Simulation summary

Calculations on the reaction O-Ti(OiPr)3* + H2O → O-Ti(OH)(OiPr)2* + iPrOH (co-reactant's ligand exchange; following O-H* + Ti(OiPr)4 → O-Ti(OiPr)3* + iPrOH; the grafted Ti is bonded to one O and one OH of the surface) on OH-terminated amorphous InGaZnO4 (6.9 OH/nm²) (1.16 nm² cell) with transition-state theory on HSE06-D3(BJ)//r2SCAN+rVV10 (remark: r2SCAN+rVV10 missed its lab check on barriers; one patch of a glass that a learned potential made; the products lie above the transition state) yield a log10 r (r in s⁻¹ per free site), from the gas phase at 1 Torr and 200 °C of 2.1, a log10 r (r in s⁻¹ per free site), from the gas phase at 1 Torr and 300 °C of 2.1, a log10 r (r in s⁻¹ per free site), from the gas phase at 1 Torr and 400 °C of 2.1, a log₁₀ of the first-order rate constant for reaction from the adsorbed state, in s⁻¹, at 100 °C of 0.9, a log₁₀ of the first-order rate constant for reaction from the adsorbed state, in s⁻¹, at 200 °C of 3.4 and a log₁₀ of the first-order rate constant for reaction from the adsorbed state, in s⁻¹, at 300 °C of 5.0. Calculations on the reaction H2(g) → H* + H* (dissociative adsorption) at the two atoms of one dimer (bare As and bare As) on clean β2(2×4) reconstruction of GaAs(001) (the dimer is a top one, 2.55 nm² cell) with transition-state theory on rev-vdW-DF2//r2SCAN+rVV10 (remark: r2SCAN+rVV10 missed its lab check on barriers) yield a log10 r (r in s⁻¹ per free site), from the gas phase at 1 Torr and 400 °C of -13.0, a log10 r (r in s⁻¹ per free site), from the gas phase at 1 Torr and 550 °C of -9.8 and a log10 r (r in s⁻¹ per free site), from the gas phase at 1 Torr and 700 °C of -7.6. Calculations on the etch step (*Ge)2(*GeH)GeF + H2O(g) → (*Ge)(*GeH)GeF(OH) + *GeH (H2O breaking the Ge-Ge back bond) on (2×1) Ge(100) with one hydrogen atom chemisorbed on each atom of the surface dimers (1.28 nm² cell) with transition-state theory on HSE06-D3(BJ)//r2SCAN+rVV10 with a ωB97M-V cluster correction (remark: r2SCAN+rVV10 missed its lab check on barriers) yield a log₁₀ of the barrier-crossing rate (s⁻¹ per free site) from the gas phase at 25 °C and 1 Torr of -19.9, a log₁₀ of the barrier-crossing rate (s⁻¹ per free site) from the gas phase at 250 °C and 1 Torr of -10.4, a log₁₀ of the barrier-crossing rate (s⁻¹ per free site) from the gas phase at 600 °C and 1 Torr of -5.2, a base-10 logarithm of the first-order rate constant in s⁻¹ for reaction of the adsorbed reactant at 25 °C of -17.2, a base-10 logarithm of the first-order rate constant in s⁻¹ for reaction of the adsorbed reactant at 250 °C of -5.1 and a base-10 logarithm of the first-order rate constant in s⁻¹ for reaction of the adsorbed reactant at 600 °C of 1.3. With transition-state theory on r2SCAN+rVV10, we obtain for the etch step (*O)2SiF2 + HCl(g) → (*O)SiClF2 + *OH (HCl breaking the Si-O back bond; once the site has reacted with 1 HF) on non-crystalline SiO2 with free OH at an areal density of 1.4 nm⁻² (at the Si that starts bonded to F at 1.58, F at 1.58, O at 1.59 and O at 1.60 Å, whose 1.60 Å bond breaks, 1.45 nm² cell) (remark: this method missed its lab check on barriers; one patch of a glass that a learned potential made; one site of one small amorphous model; the surface is metastable, as it has a lower form) a log₁₀ of the barrier-crossing rate (s⁻¹ per free site) from the gas phase at 25 °C and 1 Torr of -11.8, a log₁₀ of the barrier-crossing rate (s⁻¹ per free site) from the gas phase at 250 °C and 1 Torr of -5.8, a log₁₀ of the barrier-crossing rate (s⁻¹ per free site) from the gas phase at 600 °C and 1 Torr of -2.5, a base-10 logarithm of the first-order rate constant in s⁻¹ for reaction of the adsorbed reactant at 25 °C of -7.5, a base-10 logarithm of the first-order rate constant in s⁻¹ for reaction of the adsorbed reactant at 250 °C of 0.6 and a base-10 logarithm of the first-order rate constant in s⁻¹ for reaction of the adsorbed reactant at 600 °C of 4.9. Calculations on the reaction SiH2I2(g) → SiH2I* + I* (dissociative adsorption) at the two atoms of one dimer (bare Si and bare Si) on chlorine-passivated (2×1) reconstruction of the silicon (001) surface, outside the reaction site (2.36 nm² cell) with transition-state theory on r2SCAN+rVV10 (remark: this method missed its lab check on barriers) yield a log10 r (r in s⁻¹ per free site), from the gas phase at 1 Torr and 800 °C of 4.0, a log10 r (r in s⁻¹ per free site), from the gas phase at 1 Torr and 1000 °C of 3.5, a log₁₀ of the first-order rate constant for reaction from the adsorbed state, in s⁻¹, at 400 °C of 11.7, a log₁₀ of the first-order rate constant for reaction from the adsorbed state, in s⁻¹, at 600 °C of 11.8, a log₁₀ of the first-order rate constant for reaction from the adsorbed state, in s⁻¹, at 800 °C of 11.9 and a log₁₀ of the first-order rate constant for reaction from the adsorbed state, in s⁻¹, at 1000 °C of 11.9. Calculations on the reaction Ge2H6(g) → GeH3* + GeH3* (dissociative adsorption) at neighbouring atoms of two dimers in one row (bare Ge and bare Ge) on otherwise H-covered Si(001)-2×1 (2.36 nm² cell) with transition-state theory on RPBE//r2SCAN+rVV10 (remark: r2SCAN+rVV10 missed its lab check on barriers) yield a log10 r (r in s⁻¹ per free site), from the gas phase at 1 Torr and 400 °C of -5.1, a log10 r (r in s⁻¹ per free site), from the gas phase at 1 Torr and 600 °C of -3.5, a log10 r (r in s⁻¹ per free site), from the gas phase at 1 Torr and 800 °C of -2.6 and a log10 r (r in s⁻¹ per free site), from the gas phase at 1 Torr and 1000 °C of -1.8. Calculations on the etch step (*N)2SiF2 + H2S(g) → (*N)SiF2(SH) + *NH (H2S breaking the Si-N back bond; once the site has reacted with 1 HF; the site also has a dative bond to *NH2) on β-Si3N4(0001) with surface group densities of 6.0 nm⁻² for NH2 and 6.0 nm⁻² for NH (1.50 nm² cell) with transition-state theory on r2SCAN+rVV10 (remark: this method missed its lab check on barriers) yield a log₁₀ of the barrier-crossing rate (s⁻¹ per free site) from the gas phase at 25 °C and 1 Torr of -41.2, a log₁₀ of the barrier-crossing rate (s⁻¹ per free site) from the gas phase at 250 °C and 1 Torr of -22.8, a log₁₀ of the barrier-crossing rate (s⁻¹ per free site) from the gas phase at 600 °C and 1 Torr of -12.9, a base-10 logarithm of the first-order rate constant in s⁻¹ for reaction of the adsorbed reactant at 25 °C of -37.7, a base-10 logarithm of the first-order rate constant in s⁻¹ for reaction of the adsorbed reactant at 250 °C of -16.8 and a base-10 logarithm of the first-order rate constant in s⁻¹ for reaction of the adsorbed reactant at 600 °C of -5.6. With transition-state theory on rev-vdW-DF2//r2SCAN+rVV10, we obtain for the etch step CH2F2(g) → CH2F (on 1 O and 1 Ti) + F (on 1 Ti) (CH2F2 breaking its C-F bond) on clean (101) surface of TiO2 (anatase, I4_1/amd) (1.16 nm² cell) (remark: not checked against measurements) a log₁₀ of the barrier-crossing rate (s⁻¹ per free site) from the gas phase at 25 °C and 1 Torr of -12.3, a log₁₀ of the barrier-crossing rate (s⁻¹ per free site) from the gas phase at 250 °C and 1 Torr of -6.4, a log₁₀ of the barrier-crossing rate (s⁻¹ per free site) from the gas phase at 600 °C and 1 Torr of -3.0, a base-10 logarithm of the first-order rate constant in s⁻¹ for reaction of the adsorbed reactant at 25 °C of -8.7, a base-10 logarithm of the first-order rate constant in s⁻¹ for reaction of the adsorbed reactant at 250 °C of 0.1 and a base-10 logarithm of the first-order rate constant in s⁻¹ for reaction of the adsorbed reactant at 600 °C of 4.8. Calculations on the ligand transfer F* + SiCl2(CH3)2 → Cl* + SiFCl(CH3)2, which hands Cl to a top La atom (originally bonded to 9 F) on LaF3(0001) slab (1.33 nm² cell) with transition-state theory on RPBE//r2SCAN+rVV10 (remark: r2SCAN+rVV10 missed its lab check on barriers; other bonds change too) yield a log10 r (r in s⁻¹ per free site) from the gas phase at 1 Torr, 150 °C of -14.0, a log10 r (r in s⁻¹ per free site) from the gas phase at 1 Torr, 250 °C of -11.2 and a log10 r (r in s⁻¹ per free site) from the gas phase at 1 Torr, 350 °C of -9.2. Calculations on the reaction H(g) + Cl* → HCl(g) (abstraction by a radical) at a surface Si atom on Cl-passivated Si0.75Ge0.25(001)-(2×1) strained to the Si lattice constant (−1.0%) (2.36 nm² cell) with transition-state theory on RPBE//r2SCAN+rVV10 (remark: r2SCAN+rVV10 missed its lab check on barriers; one random arrangement of the alloy) yield a log10 r (r in s⁻¹ per free site), from the gas phase at 1 Torr and 400 °C of 4.0, a log10 r (r in s⁻¹ per free site), from the gas phase at 1 Torr and 600 °C of 4.5, a log10 r (r in s⁻¹ per free site), from the gas phase at 1 Torr and 800 °C of 4.8 and a log10 r (r in s⁻¹ per free site), from the gas phase at 1 Torr and 1000 °C of 5.0. Calculations on the reaction SiH4(g) + H* → SiH3* + H2(g) (exchange with a surface group; the molecule's H atom bonds to the surface group's H atom, and the rest of the molecule stays on the surface) at a surface N adatom on H-covered AlN(0001)-2×2 with N adatoms (1.00 nm² cell) with transition-state theory on ωB97M-V//r2SCAN+rVV10 (remark: not checked against measurements) yield a log10 r (r in s⁻¹ per free site), from the gas phase at 1 Torr and 1100 °C of -6.2, a log10 r (r in s⁻¹ per free site), from the gas phase at 1 Torr and 1350 °C of -4.7 and a log10 r (r in s⁻¹ per free site), from the gas phase at 1 Torr and 1600 °C of -3.5. With transition-state theory on RPBE//r2SCAN+rVV10, we obtain for the reaction SiH2Cl2(g) → SiH2Cl* + Cl* (dissociative adsorption) at the two atoms of one dimer (bare Si and bare Si) on Si(001)-(2×1):H with one P atom immediately below the reaction site, which is itself not part of the H coverage (2.36 nm² cell) (remark: r2SCAN+rVV10 missed its lab check on barriers; a lower path may exist) a log10 r (r in s⁻¹ per free site), from the gas phase at 1 Torr and 400 °C of -4.1, a log10 r (r in s⁻¹ per free site), from the gas phase at 1 Torr and 600 °C of -2.8, a log10 r (r in s⁻¹ per free site), from the gas phase at 1 Torr and 800 °C of -2.0 and a log10 r (r in s⁻¹ per free site), from the gas phase at 1 Torr and 1000 °C of -1.3. Calculations on the reaction Ga(CH3)3(g) + H* → Ga(CH3)2* + CH4(g) (exchange with a surface group; the molecule's C atom bonds to the surface group's H atom, and the rest of the molecule stays on the surface) at a surface N atom on GaN(000-1) surface with hydrogen adatoms (H on three top atoms in four, 1.05 nm² cell) with transition-state theory on ωB97M-V//r2SCAN+rVV10 (remark: not checked against measurements) yield a log10 r (r in s⁻¹ per free site), from the gas phase at 1 Torr and 700 °C of 0.8, a log10 r (r in s⁻¹ per free site), from the gas phase at 1 Torr and 900 °C of 0.7, a log10 r (r in s⁻¹ per free site), from the gas phase at 1 Torr and 1100 °C of 0.7, a log₁₀ of the first-order rate constant for reaction from the adsorbed state, in s⁻¹, at 700 °C of 5.8, a log₁₀ of the first-order rate constant for reaction from the adsorbed state, in s⁻¹, at 900 °C of 7.2 and a log₁₀ of the first-order rate constant for reaction from the adsorbed state, in s⁻¹, at 1100 °C of 8.2. Calculations on the etch step CH3F(g) → CH3 (on 1 O) + F (on 1 Zr) (CH3F breaking its C-F bond) on bare monoclinic ZrO2(-111) (1.33 nm² cell) with transition-state theory on HSE06-D3(BJ)//r2SCAN+rVV10 (remark: not checked against measurements) yield a log10 r (r in s⁻¹ per free site) from the gas phase at 1 Torr, 25 °C of -16.1, a log10 r (r in s⁻¹ per free site) from the gas phase at 1 Torr, 250 °C of -8.5, a log10 r (r in s⁻¹ per free site) from the gas phase at 1 Torr, 600 °C of -4.2, a log10 of the first-order rate constant in s⁻¹ for reaction of the adsorbed reactant at 25 °C of -15.7, a log10 of the first-order rate constant in s⁻¹ for reaction of the adsorbed reactant at 250 °C of -3.8 and a log10 of the first-order rate constant in s⁻¹ for reaction of the adsorbed reactant at 600 °C of 2.6. Calculations on the reaction SiH2Cl2(g) → SiHCl2* + H* (dissociative adsorption) at the two atoms of one dimer (bare Si and bare Si) on clean Si(001)-2×1, with one As atom in the nearest like top site that isn't bonded to the site (2.36 nm² cell) with transition-state theory on HSE06-D3(BJ)//r2SCAN+rVV10 (remark: r2SCAN+rVV10 missed its lab check on barriers) yield a log10 r (r in s⁻¹ per free site), from the gas phase at 1 Torr and 400 °C of 3.5, a log10 r (r in s⁻¹ per free site), from the gas phase at 1 Torr and 600 °C of 3.0, a log10 r (r in s⁻¹ per free site), from the gas phase at 1 Torr and 800 °C of 2.8, a log10 r (r in s⁻¹ per free site), from the gas phase at 1 Torr and 1000 °C of 2.6, a log₁₀ of the first-order rate constant for reaction from the adsorbed state, in s⁻¹, at 400 °C of 11.0 and a log₁₀ of the first-order rate constant for reaction from the adsorbed state, in s⁻¹, at 600 °C of 11.2. With transition-state theory on r2SCAN+rVV10, we obtain for the reaction SiH2Cl2(g) + H* → SiH2Cl* + HCl(g) (exchange with a surface group; the two bonds swap partners) at a surface C atom at a step's edge on H-terminated 4H-SiC(0001) with bilayer steps (2.62 nm² cell) (remark: not checked against measurements) a log10 r (r in s⁻¹ per free site), from the gas phase at 1 Torr and 1100 °C of -8.0, a log10 r (r in s⁻¹ per free site), from the gas phase at 1 Torr and 1350 °C of -6.1 and a log10 r (r in s⁻¹ per free site), from the gas phase at 1 Torr and 1600 °C of -4.7. With transition-state theory on r2SCAN+rVV10, we obtain for the ligand transfer F* + SOCl2 → Cl* + SOFCl, which hands Cl to a top Hf atom (originally bonded to 5 F and 3 O) on fluorinated monoclinic HfO2(-111), with 18.3 F per nm² (1.31 nm² cell) (remark: this method missed its lab check on barriers; a higher saddle may lie on the way; other bonds change too; the barrier may be largely the molecule's release from another site; the products lie above the transition state; the starting site has a lower form; the surface is metastable, as it has a lower form) a log10 r (r in s⁻¹ per free site) from the gas phase at 1 Torr, 150 °C of -3.0, a log10 r (r in s⁻¹ per free site) from the gas phase at 1 Torr, 250 °C of -2.2, a log10 r (r in s⁻¹ per free site) from the gas phase at 1 Torr, 350 °C of -1.7, a log10 of the first-order rate constant in s⁻¹ for reaction of the adsorbed reactant at 150 °C of 1.7, a log10 of the first-order rate constant in s⁻¹ for reaction of the adsorbed reactant at 250 °C of 3.9 and a log10 of the first-order rate constant in s⁻¹ for reaction of the adsorbed reactant at 350 °C of 5.4. With transition-state theory on HSE06-D3(BJ)//r2SCAN+rVV10, we obtain for the reaction Si2H6(g) + H* → SiH3* + SiH4(g) (exchange with a surface group; the molecule's Si atom bonds to the surface group's H atom, and the rest of the molecule stays on the surface) at a surface P atom on H-covered InP(001)-2×2 (one H on each dimer, 1.39 nm² cell) (remark: not checked against measurements) a log10 of the barrier-crossing rate in s⁻¹ per vacant site from the gas phase at 400 °C and 1 Torr of -6.9, a log10 of the barrier-crossing rate in s⁻¹ per vacant site from the gas phase at 550 °C and 1 Torr of -5.2, a log10 of the barrier-crossing rate in s⁻¹ per vacant site from the gas phase at 700 °C and 1 Torr of -3.9, a log10 of the first-order rate constant in s⁻¹ for barrier crossing from the adsorbed state at 400 °C of -1.4, a log10 of the first-order rate constant in s⁻¹ for barrier crossing from the adsorbed state at 550 °C of 1.1 and a log10 of the first-order rate constant in s⁻¹ for barrier crossing from the adsorbed state at 700 °C of 2.8. With transition-state theory on HSE06-D3(BJ)//r2SCAN+rVV10, we obtain for the ligand transfer F* + BCl3 → Cl* + BFCl2, which hands Cl to a top Al atom (originally bonded to 6 F; already with 2 Cl in place of as many F) on alpha-AlF3 (01-12), 6-fold coordinated site (1.92 nm² cell) (remark: r2SCAN+rVV10 missed its lab check on barriers; a higher saddle may lie on the way; the barrier may be largely the molecule's release from another site; the products lie above the transition state) a log10 r (r in s⁻¹ per free site) from the gas phase at 1 Torr, 150 °C of -19.5, a log10 r (r in s⁻¹ per free site) from the gas phase at 1 Torr, 250 °C of -15.5, a log10 r (r in s⁻¹ per free site) from the gas phase at 1 Torr, 350 °C of -12.8, a log10 of the first-order rate constant in s⁻¹ for reaction of the adsorbed reactant at 150 °C of -18.8, a log10 of the first-order rate constant in s⁻¹ for reaction of the adsorbed reactant at 250 °C of -12.6 and a log10 of the first-order rate constant in s⁻¹ for reaction of the adsorbed reactant at 350 °C of -8.4.